Simulation summary

1. bare RuAl(110), Ru atom (bonded to 7 C, and to 2 Al of the surface) of intact adsorbed tricarbonyl(2,3-dimethylbutadiene)ruthenium, coverage 1.00 per nm²: PBEsol ΔSCF on r²SCAN+rVV10 geometries (remark: its lab check passed, but had no case like this; its calibration, in a metal, may not carry over; at best metastable, as a reacted form is lower; less sure for a transition metal in a compound) Fermi-referenced Ru 3d5/2 XPS binding energy calibrated to a single measured peak 280.21 eV
2. bare Ru(0001), surface Ru atom (bonded to 9 Ru, and to 2 C of the adsorbate; 0.1 Å above the adsorbate-free surface's top heavy atom) beside the adsorbed product of the step Pt(MeCp)Me3 → C9H15Pt* + H* (Pt(MeCp)Me3 dissociates at a C-H bond of the ring's methyl), coverage 0.99 per nm²: r²SCAN ΔSCF on r²SCAN+rVV10 geometries (remark: its lab check passed, but had no case like this; the product may have lower forms) Fermi-referenced Ru 3d5/2 XPS binding energy calibrated to a single measured peak 279.65 eV, ΔEB(Ru 3d5/2) relative to the substrate line -0.34 eV, Ru 3d5/2 XPS shift due to initial-state effects, measured from the substrate's own peak -0.34 eV, final-state (screening) contribution to the Ru 3d5/2 binding energy shift from the substrate line 0.00 eV